{"formula": "EuHgSnS4", "sg": "Ama2, orthorhombic", "case": "Ag_Hg center, 1 in 4", "xc": "hybrid DFT (HSE06)", "mean density of states in a window of roughly ±0.4 eV centred on E_F [states/eV per atom]": 0.215, "spin polarization near the Fermi level [%]": 92.27, "total spin magnetic moment of the cell [Bohr magnetons]": 27, "maximum local spin moment [Bohr magnetons]": 6.770}
{"formula": "CaMg4Rh", "sg": "Pmma, orthorhombic", "xc": "r2SCAN+SOC", "mean density of states in a window of roughly ±0.4 eV centred on E_F [states/eV per atom]": 0.506}
{"formula": "4H(b)-tantalum diselenide", "case": "Hf_Ta center (site 2 of 2), 1 in 12", "xc": "rVV10", "mean density of states in a window of roughly ±0.4 eV centred on E_F [states/eV per atom]": 0.575}
{"formula": "PrBi2O4I", "sg": "P4/mmm, tetragonal", "xc": "DFT-PBEsol", "mean density of states in a window of roughly ±0.4 eV centred on E_F [states/eV per atom]": 0.748, "spin polarization near the Fermi level [%]": 94.77, "maximum local spin moment [Bohr magnetons]": 1.794}
{"formula": "Hf4Se5Te3", "sg": "P3m1", "case": "S substituting for Se (site 3 of 5), 1 in 15", "xc": "HSE06+D3(BJ)", "remark": "doubtful: the average over energy may be far from the value at the Fermi level itself, and can even change the other way", "mean density of states in a window of roughly ±0.4 eV centred on E_F [states/eV per atom]": 0.100}
{"formula": "LaAuZnAs2", "sg": "P3m1", "xc": "TASK", "mean density of states in a window of roughly ±0.4 eV centred on E_F [states/eV per atom]": 0.046}
{"formula": "Cu4BiP10", "sg": "R3m, rhombohedral", "xc": "PBEsol+D3(BJ)", "mean density of states in a window of roughly ±0.4 eV centred on E_F [states/eV per atom]": 0.158}
{"formula": "Y6Ge2BiTe3", "sg": "C2/m, monoclinic", "case": "neutral V_Y center (next to 3 Ge and 3 Te), 36-atom cell", "xc": "optB88-vdW", "mean density of states in a window of roughly ±0.4 eV centred on E_F [states/eV per atom]": 0.276}
{"formula": "AlB2-type vanadium diboride", "sg": "P6/mmm, hexagonal", "case": "Li_V center, 1 in 8", "xc": "DFT-PBEsol", "mean density of states in a window of roughly ±0.4 eV centred on E_F [states/eV per atom]": 0.321}
{"formula": "BaPt2", "sg": "Fd-3m, cubic", "case": "Pd_Pt center, 1 in 16", "xc": "r2SCAN+rVV10", "mean density of states in a window of roughly ±0.4 eV centred on E_F [states/eV per atom]": 0.425}
{"formula": "TaNbPt4Al10", "sg": "Cmmm, orthorhombic", "xc": "hybrid DFT (HSE06)", "mean density of states in a window of roughly ±0.4 eV centred on E_F [states/eV per atom]": 0.311, "G_Hill [GPa]": 69.20, "Young's modulus E in the Hill approximation [GPa]": 179.6, "highest zone-center phonon frequency of the computed cell [cm^-1]": 417.8, "polycrystalline Poisson's ratio ν (Hill average)": 0.298, "polycrystalline P-wave velocity [km/s]": 5.164}
{"formula": "ScCu3Ga2", "sg": "P63/mmc, hexagonal", "xc": "DFT (r2SCAN)", "mean density of states in a window of roughly ±0.4 eV centred on E_F [states/eV per atom]": 0.345}
{"formula": "TaAu4", "sg": "C2/m, monoclinic", "xc": "hybrid DFT (HSE06)", "mean density of states in a window of roughly ±0.4 eV centred on E_F [states/eV per atom]": 0.503}
{"formula": "La2ScRh4Ge3", "sg": "C222, orthorhombic", "case": "Ga_Ge center (8-fold site), 1 in 9", "xc": "HISS", "mean density of states in a window of roughly ±0.4 eV centred on E_F [states/eV per atom]": 0.419}
{"formula": "Ir3RhAl6", "sg": "P3m1, trigonal", "case": "neutral Rh_Al center (site 5 of 6), 30-atom cell", "xc": "vdW-DF2", "mean density of states in a window of roughly ±0.4 eV centred on E_F [states/eV per atom]": 0.515}
{"formula": "AgCu2Al", "sg": "P4mm, tetragonal", "case": "neutral Ag_Cu center (8-fold site), 32-atom cell", "xc": "DFT-PBEsol", "mean density of states in a window of roughly ±0.4 eV centred on E_F [states/eV per atom]": 0.267}
{"formula": "Nb2Pd", "sg": "Fmmm", "case": "W substituting for Nb, 1 in 18", "xc": "hybrid DFT (HSE06)", "mean density of states in a window of roughly ±0.4 eV centred on E_F [states/eV per atom]": 0.552}
{"formula": "Nb2RhAl3", "sg": "P63/mmc, hexagonal", "case": "neutral V_Nb center, 36-atom cell", "xc": "TASK", "mean density of states in a window of roughly ±0.4 eV centred on E_F [states/eV per atom]": 0.529}
{"formula": "AlNbCN", "sg": "P3m1, trigonal", "case": "Mo_Nb center (next to 1 C and 4 N), 1 in 12", "xc": "DFT (LDA)", "mean density of states in a window of roughly ±0.4 eV centred on E_F [states/eV per atom]": 0.172}
{"formula": "Hf2V3Pt", "sg": "R-3m, rhombohedral", "case": "Pd_Pt center, 1 in 4", "xc": "DFT (r2SCAN)", "mean density of states in a window of roughly ±0.4 eV centred on E_F [states/eV per atom]": 0.823}
{"formula": "Nb2IrPdSi2", "sg": "Pmc21", "case": "As substituting for Si (site 1 of 2), 1 in 8", "xc": "hybrid DFT (HSE06)", "mean density of states in a window of roughly ±0.4 eV centred on E_F [states/eV per atom]": 0.379}
{"formula": "V5Ni", "sg": "C2/m, monoclinic", "case": "Ta_V center (site 1 of 3), 1 in 20", "xc": "DFT-PBEsol", "mean density of states in a window of roughly ±0.4 eV centred on E_F [states/eV per atom]": 1.194}
{"formula": "Ti2Rh4Ni2B", "sg": "I4/mmm, tetragonal", "case": "Hf_Ti center, 1 in 8", "xc": "r2SCAN+rVV10+SOC", "mean density of states in a window of roughly ±0.4 eV centred on E_F [states/eV per atom]": 0.535}
{"formula": "ordered In0.5Ga0.5P", "sg": "P4/mmm, tetragonal", "xc": "hybrid DFT (HSE06)", "remark": "doubtful: the k-mesh, or the interpolation on it, may be too coarse", "mean density of states in a window of roughly ±0.4 eV centred on E_F [states/eV per atom]": 0.425}
{"formula": "Nb5Ag", "sg": "P2/m, monoclinic", "xc": "vdW-DF2", "mean density of states in a window of roughly ±0.4 eV centred on E_F [states/eV per atom]": 0.990}
{"formula": "ErCoC", "sg": "P42/mmc", "xc": "DFT (r2SCAN)", "mean density of states in a window of roughly ±0.4 eV centred on E_F [states/eV per atom]": 0.680, "spin polarization near the Fermi level [%]": -49.53, "maximum local spin moment [Bohr magnetons]": 2.914}
{"formula": "Zr2In9", "sg": "P-3m1", "xc": "r2SCAN-L", "mean density of states in a window of roughly ±0.4 eV centred on E_F [states/eV per atom]": 0.443}
{"formula": "Nb5VIrAu", "sg": "Pmm2, orthorhombic", "xc": "DFT (r2SCAN)", "mean density of states in a window of roughly ±0.4 eV centred on E_F [states/eV per atom]": 0.933, "G_Hill [GPa]": 90.95, "Young's modulus E in the Hill approximation [GPa]": 239.1, "mixing enthalpy with respect to Pm-3 V6IrAu and Pm-3 Nb6IrAu [meV atom⁻¹]": 29.61, "polycrystalline Poisson's ratio ν (Hill average)": 0.314, "polycrystalline P-wave velocity [km/s]": 5.485}
{"formula": "Ag12In3Sn", "sg": "Fmmm, orthorhombic", "case": "neutral Ag_In center (site 1 of 2), 32-atom cell", "xc": "hybrid DFT (HSE06)", "mean density of states in a window of roughly ±0.4 eV centred on E_F [states/eV per atom]": 0.268}
{"formula": "Zr4AlN3", "sg": "P63/mmc", "case": "neutral Al-on-N antisite (site 2 of 2), 48-atom cell", "xc": "r2SCAN+SOC", "mean density of states in a window of roughly ±0.4 eV centred on E_F [states/eV per atom]": 0.267}
{"formula": "MgCo6GaC2", "sg": "Fm-3m, cubic", "case": "neutral Co_Mg center, 40-atom cell", "xc": "DFT-PBEsol", "mean density of states in a window of roughly ±0.4 eV centred on E_F [states/eV per atom]": 0.878, "spin polarization near the Fermi level [%]": -23.31, "maximum local spin moment [Bohr magnetons]": 2.229}
{"formula": "Ca2PdIn8", "sg": "P4/mmm, tetragonal", "xc": "DFT (r2SCAN)", "mean density of states in a window of roughly ±0.4 eV centred on E_F [states/eV per atom]": 0.416, "G_Hill [GPa]": 24.58, "Young's modulus E in the Hill approximation [GPa]": 63.51, "elastic tensor component C11 [GPa]": 80.29, "elastic tensor component C12 [GPa]": 32.86, "elastic tensor component C13 [GPa]": 37.83}